At the r²SCAN+rVV10 level, the Mo(110)/wz-Al0.67Sc0.33N(0001)/Mo(110) heterostructure under short-circuit conditions (8 cation planes thick, ordered alloy with zigzag chains of the rarer cation, bcc Mo strained to fit the film, abrupt single-domain model, with Ru in place of the metal of the electrode's first plane at its top interface, polarized toward the top interface, at the interface that the polarization points toward) (remark: not checked against measurements; an electrode reconstructed) shows an interface distance d from the film's terminal cations to the electrode's first atomic layer of 2.31 Å, a buckling of the first electrode layer of 0.44 Å, a net Bader charge on the half of the electrode adjacent to the interface of -4.37 e/nm², an average Bader charge per N atom in the film's outermost N layer of -2.18 e and a maximum protrusion of film nitrogen beyond the film's outermost cations of -0.43 Å. At the harmonic transition-state theory on rev-vdW-DF2 level, the conversion of adsorbed Hf(NH2)Br and adsorbed hydrogen into adsorbed Hf(NH2) and adsorbed HBr on Hf/N-terminated HfN(100) (remark: this method missed its lab check on barriers; freeing the products takes more than this barrier; the path's real top is probably higher; probably too high; only an estimate, as no saddle converged; a reactant or product has no intact minimum) shows a base-10 logarithm of the per-site forward rate constant in s⁻¹ at 200 °C and unit coverages of -22.3, a base-10 logarithm of the per-site forward rate constant in s⁻¹ at 300 °C and unit coverages of -15.9 and a base-10 logarithm of the per-site forward rate constant in s⁻¹ at 400 °C and unit coverages of -11.3. According to r²SCAN molecular dynamics, the recoil ejection of SiCl3 from the surface of HCl-treated Si(111) (starting termination of one H per top Si, uptake of 5.2 HCl per nm²) (kick along the outward normal to the group SiCl3 as a whole, which has 1 Si-Si bond to the surface and whose Si lies 1.72 Å below the highest atom, 1.15 nm² cell at 0 K, one trajectory after a recoil of 6.102 eV, the departing fragment being the kicked atoms with any ligands that hung on them, less any that have broken away) has a decelerating force on the departing fragment at 18.39 fs of 1.37 eV/Å, a decelerating force on the departing fragment at 35.99 fs of 1.75 eV/Å, a decelerating force on the departing fragment at 55.79 fs of 1.91 eV/Å, a decelerating force on the departing fragment at 77.79 fs of 1.96 eV/Å, a decelerating force on the departing fragment at 104.19 fs of 1.91 eV/Å and a decelerating force on the departing fragment at 137.19 fs of 1.81 eV/Å. At the r2SCAN level, the (N_{O} + N_{O}) complex in alpha-quartz GeO2 (in its lowest form at each charge) (remark: the supercell may bias an open shell's anisotropy; not checked against measurements) shows a slope of defect formation energy vs. (001) biaxial tensile strain, charge state +1, Fermi level at VBM of 113 meV/%, a dE_f/dε for uniaxial stress ∥ [100] (ε > 0 in tension, q = +1, EF = E_VBM, min. over orientations) of -11 meV/% and a maximum strain derivative of the defect formation energy over orientations, uniaxial tension along [100], charge state +1, Fermi level at the VBM of 100 meV/%. According to DD-r²SCAN, Cd_{C} in diamond (C) (net spin 1 μB at charge -1 and 0 μB at charge -2) (remark: such values missed their lab check) has a full width at half maximum of the emission band at 0 K for electron capture at charge -1 of 0.18 eV and a PL band width W(0 K) for hole capture by the -2 state of 0.19 eV. At the DD-r²SCAN level, a vanadium dopant on a Ti site in rutile O2Ti (net spin 0 μB at charge +1 and 1 μB at charge 0) (remark: depends on the cell's size; such values missed their lab check) shows a lattice relaxation energy in charge state +1, starting from the relaxed structure of charge state 0 of 1.13 eV, a Huang–Rhys factor S for relaxation in charge state +1 from the geometry of charge state 0 of 28, an effective phonon energy at charge +1, +1/0 configuration coordinate of 34 meV, a lattice relaxation energy in charge state 0, starting from the relaxed structure of charge state +1 of 1.32 eV, a Huang–Rhys factor S for relaxation in charge state 0 from the geometry of charge state +1 of 40 and an effective phonon energy at charge 0, +1/0 configuration coordinate of 29 meV. According to HSE06 on r²SCAN geometries, an In atom (bonded to 6 O; 3.59 Å from the defect) at an O vacancy with one H 3.4 Å away (charge -1; as H on metal; the missing O was bonded to 1 Ga and 2 Zn; the metals nearest to the vacant site are Zn at 1.6 Å, Zn at 1.7 Å, Zn at 2.1 Å, Zn at 2.2 Å and Zn at 3.3 Å) in amorphous In-Ga-Zn oxide (In:Ga:Zn = 1:1:4) (remark: such values missed their lab check, which had only other elements; a learned potential made the glass; it may ionize in a larger cell; metals trap two of the electrons, and in HSE06 such forms are almost never as stable as charge +1; includes a lasting rearrangement of the glass) has an indium-115 quadrupolar coupling C_Q of 220 MHz. According to r2SCAN, an O atom (bonded to 1 Ga and 3 Zn; 3.50 Å from the defect) at an O vacancy holding one H (charge +1; as H on metal; the missing O was bonded to 2 Ga and 1 Zn; nearest metals Ga at 1.7 Å, Zn at 2.1 Å, Ga at 2.4 Å, Zn at 3.5 Å and Zn at 3.6 Å) in In-Ga-Zn oxide (amorphous, 1:1:2 metal atomic ratio) (remark: not checked against measurements; a learned potential made the glass; without the cell's charged background, about 0.2 eV higher per unit of positive charge; with the core hole its sign may differ) has an initial-state ΔBE(O 1s) vs. the O mean in the defect-free film of 0.75 eV and an O 1s binding energy shift in the initial-state approximation, relative to the same atom without the defect of 0.47 eV. At the dielectric-dependent r²SCAN hybrid on r²SCAN geometries level, substitutional N on the Se site at the Zn-core 30° Shockley partial in cubic SeZn (F-43m, no. 216) (Burgers vector 1/6⟨112⟩, line along ⟨110⟩, glide plane (111), core structure: glide set, unreconstructed, one defect per 16.0 Å of line) (remark: the same calculation in r2SCAN missed its lab check in Si; includes the potential of a charged line, which depends on the cell) shows a segregation energy to the dislocation for charge state -1, sign chosen so that positive means attraction of 0.87 eV. According to r2SCAN, an O atom (bonded to 2 In and 1 Zn; 2.89 Å from the defect) at an O vacancy holding one H (charge -1; as H on metal; the missing O was bonded to 3 In; nearest metals In at 1.8 Å, In at 2.1 Å, In at 2.4 Å, In at 3.4 Å and In at 3.6 Å) in amorphous indium-zinc oxide (5:1 In:Zn) (remark: not checked against measurements; a learned potential made the glass; it may ionize in a larger cell; metals trap two of the electrons, and in HSE06 such forms are almost never as stable as charge +1; without the cell's charged background, about 0.2 eV higher per unit of positive charge; with the core hole its sign may differ) has an initial-state ΔBE(O 1s) vs. the O mean in the defect-free film of -0.29 eV and an O 1s binding energy shift in the initial-state approximation, relative to the same atom without the defect of -0.26 eV. At the HISS level, the (N_{O} + H_{i}) complex in monoclinic Ga2O3 (on the O site with 3 Ga neighbours at a mean 1.87 Å, net spin 0 μB at charge +2 and 1 μB at charge +1, in a metastable form at charge +1) (remark: a lower electronic state was found; one charge is never the lowest (negative U); the pair isn't bound at some charges; the host also self-traps holes; from an extrapolated curve; such barriers missed their lab check, and real ones can be far lower) shows a Marcus hole-capture barrier, q = +1 of 0.23 eV. According to DD-r²SCAN, the (Ga_{Zn} + V_{Zn}) complex in monoclinic GaInO4Zn (P2/m, no. 10) (with its cations ordered, net spin 1 μB at charge 0 and 0 μB at charge -1) (remark: one charge is never the lowest (negative U); such values missed their lab check) has a full width at half maximum of the emission band at 0 K for electron capture at charge 0 of 0.52 eV. According to transition-state theory with Eckart tunneling on r²SCAN-D4//ωB97X-D3(BJ), the gas-phase protolysis TaBr2Cl3 + HCl → TaBrCl4 + HBr (remark: the same calculation in ωB97M-V missed its lab check on rates) has a base-10 logarithm of the limiting high-pressure rate constant k∞ in cm³ molecule⁻¹ s⁻¹ at 100 °C of -14.4, a base-10 logarithm of the limiting high-pressure rate constant k∞ in cm³ molecule⁻¹ s⁻¹ at 200 °C of -14.2, a base-10 logarithm of the limiting high-pressure rate constant k∞ in cm³ molecule⁻¹ s⁻¹ at 300 °C of -14.0 and a base-10 logarithm of the limiting high-pressure rate constant k∞ in cm³ molecule⁻¹ s⁻¹ at 400 °C of -13.8. At the transition-state theory on RPBE with r²SCAN+rVV10's prefactor level, an isolated Ru adatom on Cu(111) whose top layer contains Ag at a fraction of 1/4 (remark: not checked against measurements; the added element's arrangement is assumed; the prefactor is assumed, and may be tenfold off) shows a per-path rate constant for adatom exchange with a surface atom at 25 °C of 0.23 s⁻¹, a per-path rate constant for adatom exchange with a surface atom at 100 °C of 99 s⁻¹, a per-path rate constant for adatom exchange with a surface atom at 250 °C of 98000 s⁻¹ and a per-path rate constant for adatom exchange with a surface atom at 400 °C of 4.5e+06 s⁻¹. According to HSE06 on r²SCAN geometries, H_i at the 30° P-core Shockley partial in cubic GaP (F-43m, no. 216) (Burgers vector 1/6⟨112⟩, line along ⟨110⟩, glide plane (111), core structure: glide set, with its core atoms paired along the line, one defect per 15.4 Å of line) (remark: not checked against measurements; includes the potential of a charged line, which depends on the cell) has a charge transition level ε(+1/-1) at the dislocation core, relative to the bulk VBM of 0.40 eV. At the r²SCAN+rVV10 level, SiH2Cl2 on unpassivated, bare Ni(100) (coverage 1.04 per nm², intact) (remark: this method missed its lab check; at best metastable, as a reacted form is lower in r2SCAN+rVV10) shows an adsorption energy E_ads (negative = exothermic) of -0.74 eV. According to optB88-vdW//rev-vdW-DF2, Al(CH3)2Cl adsorbed on the CH3-precovered Al-terminated RuAl(100) surface (6.5 CH3/nm²) (1.07 nm² cell) (remark: the same calculation in rev-vdW-DF2 missed its lab check on clean surfaces; an adsorbed state may be short-lived) has an E_ads (negative if bound) of -0.62 eV. At the HSE06 level, amorphous In_5La_1O_x (remark: a learned potential made the glass; not checked against measurements) shows an In contribution to the conduction band minimum of 41 %, a La contribution to the conduction band minimum of 3 % and an O contribution to the conduction band minimum of 56 %. At the HSE06 level, the (Be_{Ga} + Mg_{Ga}) complex in hexagonal GaN (charge -1, spin 1/2, about C1 symmetry, nucleus: Be with 4 N at 1.79 to 1.83 Å, part of the defect, 1.83 Å from the atom with the most spin) shows a local p-channel spin population (PAW-sphere projection) of -0.003 electrons. At the PBEsol ΔSCF on r²SCAN+rVV10 geometries level, a Si atom (in SiH; bonded to H, and to 3 Co of the surface) of the adsorbed product of the step SiH2* → SiH* + H* (earlier: SiH4 dissociates at its bond to H, then the fragment gives H to the face) on pristine cobalt (0001) substrate (coverage 1.19 per nm²) (remark: not checked against measurements; the product may have lower forms) shows a shift in Si 2p3/2 core ionisation energy (binding energy plus adsorbate-free surface work function) relative to silicon attached to 4 H in SiH4 gas of -2.74 eV. According to r²SCAN+rVV10, CH4 adsorbed on fluorinated α-Al2O3(1-102), with 8.2 terminal F and 8.2 bridging F per nm² (coverage 0.82 per nm², intact) (remark: not checked against measurements; the surface is metastable, as it has a lower form) has an adsorption energy E_ads (negative = exothermic) of -0.13 eV. At the transition-state theory on r²SCAN+rVV10 level, one He atom on free-standing monolayer 1H-MoS2 with a hole of one ring (three Mo and three S columns) (remark: not checked against measurements; the empty sheet may be in a higher spin state; rough, by a factor of ten or more; no tunnelling) shows a log₁₀ of the per-pore translocation rate in s⁻¹ from gas at 25 °C and 1 bar of 7.1, a log10 A (through-sheet barrier-crossing prefactor A in s⁻¹ per opening, from gas at 1 bar, 25 °C) of 7.6, a log₁₀ of the per-pore translocation rate in s⁻¹ from gas at 400 °C and 1 bar of 7.6 and a log10 A (through-sheet barrier-crossing prefactor A in s⁻¹ per opening, from gas at 1 bar, 400 °C) of 7.8. According to LDA, an α-In2Se3-type monolayer of GaInSe2Te (Se-Ga-Te-In-Se from the bottom) (the polar form is the one with its fourfold metal below, in a form that is polar, but stacked as AbBaC, on its own relaxed lattice) (remark: not checked against measurements; rough, as the gap is nearly or fully closed; the gap closes away from the polar form, so it's sensitive to the k-mesh) has an energy relative to the polar form of 0.75 meV per 5-atom cell. According to PBEsol ΔSCF on r²SCAN+rVV10 geometries, a Zr atom (bonded to 4 Cl, and to 3 F of the surface) of intact adsorbed ZrCl4 on fluorinated (-111) surface of monoclinic HfO2 with 18.3 F atoms per nm² (coverage 0.76 per nm²) (remark: its lab check passed, but had no case like this; the surface is metastable, as it has a lower form; partly dissociated, with a bond stretched by over 18%; its calibration, in a metal, may not carry over; less sure for a transition metal in a compound) has a Zr 3d5/2 core ionization energy (relative to the vacuum level of the surface with no adsorbate, calibrated using one experimental peak) of 188.40 eV. At the HSE06 level, Al on Si's site next to P on Si's site in HfSiO4 (I41/amd) (charge +1, spin 1/2, about Cs symmetry, nucleus: Al with 4 O at 1.70 to 1.81 Å, part of the defect, 1.81 Å from the atom with the most spin) (remark: the sign means little, as η is near 1) shows an e²qQ/h of ²⁷Al of 13.2 MHz and a nuclear quadrupole coupling asymmetry η of 0.97. At the r²SCAN+rVV10 level, a surface Y atom (bonded to 5 O, and to Cl of the adsorbate; 0.9 Å below the adsorbate-free surface's top heavy atom; one of 3 alike) beside reacted HCl (split into Cl (on Y) and H (on O)) on C-type (bixbyite) Y2O3(111) without adsorbates (coverage 0.52 per nm²) (remark: other products may be lower) shows a min. Y-O bond distance of 2.18 Å, a longest Y–O bond of 2.36 Å and an Y–Cl bond length to the adsorbate of 2.93 Å. According to harmonic transition-state theory on r²SCAN+rVV10//rev-vdW-DF2, the reaction HCN* → CH* + N* on Si-terminated NbSi2(10-12) precovered with 3.9 Cl per nm² (1.53 nm² cell) (remark: the same calculation in rev-vdW-DF2 missed its lab check on clean surfaces' barriers; the barrier may be far too high, as the path may not begin at the reactant's lowest pose; any barrier to entering the layer is left out) has a log10 of the unblocked reaction probability per gas-surface encounter at 300 °C (no blocking by the layer) of 0.0. According to r²SCAN+rVV10, an intact Al–O bond near the interface between Al2O3 and 4H-SiC(0001) (1.3 Å into the amorphous Al2O3 from interface 1, the Si face, (0001), of 4H-SiC against Al2O3, total charge 0, reaction: among the atoms of Al-O + HF, a step that breaks O-H and forms O-H) (remark: one path at one site in one model; not checked against measurements) has a reaction energy ΔEr (EFS − EIS) of 0.39 eV. According to HSE06 ΔSCF on r²SCAN+rVV10 geometries, a C atom (bonded to 3 H and N; one of 4 alike) of intact adsorbed Hf(NEtMe)4 on pristine monoclinic ZrO2(-111) (coverage 0.75 per nm²) (remark: not checked against measurements) has a core-level shift of C 1s, referenced to C bonded to 3 H and N in isolated Hf(NEtMe)4, mean of 4 such atoms of -0.82 eV. According to r²SCAN+rVV10, antipolar o-Hf0.75Zr0.25O2 (Pbca) with 12.5% Ga cation substitution compensated by 3.12% vacancies on the O sublattice (stress-free, one quasi-random Hf21Zr7Ga4O62 cell) (remark: not checked against measurements) has a shortest pseudocubic lattice parameter of 4.987 Å, a pseudocubic lattice parameter bpc, with apc ≤ bpc ≤ cpc of 5.040 Å and a largest of the three pseudocubic cell lengths of 5.186 Å. At the harmonic transition-state theory on RPBE//rev-vdW-DF2 level, the reaction Rh(CH2CHCH2)* → Rh* + CH2CHCH2* on Al/Rh-terminated RhAl(110) precovered with 3.0 Cl per nm² (1.01 nm² cell) (remark: the layer rearranges into a higher form than its reference, and a lower one may exist; DFT didn't follow the whole path) shows a 200 °C forward rate constant, log10(k/s⁻¹) of 0.5, a 300 °C forward rate constant, log10(k/s⁻¹) of 2.6 and a 400 °C forward rate constant, log10(k/s⁻¹) of 4.2. At the HSE06 on r²SCAN geometries level, the 24 In atoms in In-Ga-Zn oxide (amorphous, 2:3:1 metal atomic ratio) (defect-free, quenched sample 5) (remark: such values missed their lab check, which had only other elements; a learned potential made the glass) shows a mean absolute ¹¹⁵In quadrupolar coupling constant C_Q over all sites of 209 MHz, a mean abs(C_Q) of ¹¹⁵In (8 sites, In–O CN = 5) of 212 MHz and a mean abs(C_Q) of ¹¹⁵In (16 sites, In–O CN = 6) of 207 MHz.